Simulation summary

Crystal	Symmetry	Theory	Enthalpy of formation [eV per atom]
GaRhS3	Pnma	r2SCAN	-0.72
NaHP2O6	C2/c	r2SCAN	-2.12
cubic Rb2YNpO6	#225	r2SCAN	-2.85
tetragonal VGaAl2	#119	r2SCAN	-0.30
monoclinic MnGa2S4 (manganese gallium sulfide)	#6	r2SCAN	-0.87
tetragonal CaYRh4Ge4	#123	r2SCAN	-0.91
orthorhombic RhCuGa6	#65	r2SCAN	-0.20
Mn2NiAl	I-4m2	r2SCAN	-0.32
LaAuSi2	Cmcm	r2SCAN	-0.70
NaLiTa2Se4	P-3m1	r2SCAN	-1.12
rhombohedral PuZnPN	#166	r2SCAN	-1.02
triclinic U4RuPt	#1	r2SCAN	-0.37